PBEsol, from the optical spectrum run on tetragonal Sr2In (space group I4/mmm), wavelength: 555, thickness: 10 finished: intraband plasma energy ħω_p = 3.88 eV
DFT-r2SCAN run on tetragonal RbBr3 (space group I4/mcm) finished: formation energy from the elements = -1.03 eV per atom; vs expt.: RbBr3 (Pnma): formation enthalpy = -100 kcal/mol (298 K)
DFT-r2SCAN run on Zr5Pb3Se (space group P63/mcm) finished: magnetization M = 0.00 μB per atom
r2SCAN+rVV10 run on monoclinic Be2AlTe2Cl3 (space group C2) finished: formation energy from the elements = -1.09 eV per atom